DFT results

compound	system	method	remark	barrier height from the separately adsorbed reactants [eV]
step in which adsorbed CHCHCH and adsorbed O react to give adsorbed CHCHC and adsorbed OH on Rh(100)	-	RPBE//rev-vdW-DF2	-	0.80
reaction Ni(tmeda)Cl2* + SiI3* → Ni(tmeda)Cl* + SiClI3* on Ni/Si-terminated NiSi(010) (axes b < a < c)	tmeda: tetramethylethylenediamine	r²SCAN+rVV10//rev-vdW-DF2	the same calculation in rev-vdW-DF2 missed its lab check; an adsorbate has partly split; the surface itself rearranges; a reactant or product has no intact minimum; further bonds break past the saddle	0.26